Calculated properties

Crystal  Case  Method  Remark  Result
AlN (10-10) surface, bare before adsorption, with 8.6 × 10¹⁴ F atoms/cm² adsorbed  removal of one surface atom as AlF3(g), A = 0.93 nm² per surface cell  RPBE//r2SCAN+rVV10  not checked against measurements; a rebuilt layer, which a real surface needn't reach; an upper bound  lowest removal energy found among the sites, with any ligands supplied by the surface 4.01 eV
monoclinic Ga2O3  sulfur–nitrogen defect pair (S_O–N_O), charge 0, spin 1/2, on the O site with 3 Ga at a mean 1.91 Å and the O site with 3 Ga at a mean 1.87 Å, about C1 symmetry, nucleus: Ga with 3 O at 1.84 to 1.87 Å and 1 N at 1.89 Å, 1.89 Å from the atom with the most spin  HSE06  this charge is never the stable one  nuclear quadrupole coupling constant (NQCC) of gallium-69 15.2 MHz; nuclear quadrupole coupling asymmetry η 0.81; ∫(ρ↑ − ρ↓) dV over the atom's Voronoi cell -0.001 electrons; N_s↑ − N_s↓ in the atom's PAW sphere -0.007 electrons; atomic p spin population ρ_p (PAW sphere) -0.009 electrons; d contribution to the site's PAW-sphere spin magnetisation 0.009 electrons
SiO2 layer on Si0.75Ge0.25(001) strained to match silicon in-plane  Si dangling bond (backed by two Si and one Ge, a model of the Pb1 centre) with As in place of the Si near the interface, 1.0 Å from interface 1 on the Si0.75Ge0.25 side  HSE06  one site in one model; shallow levels aren't counted  stable charge state for E_F from E_V to E_C in Si0.75Ge0.25 0.00 e
GaSb-I  gold dopant on a gallium site (Au_Ga), each chemical potential set to the energy per atom of the pure element  r2SCAN+rVV10 with HSE06 band edges  an unsure finite-size correction; not checked against measurements  formation energy (E_F = E_g/2) 1.33 eV; stable charge state q at midgap E_F -2 e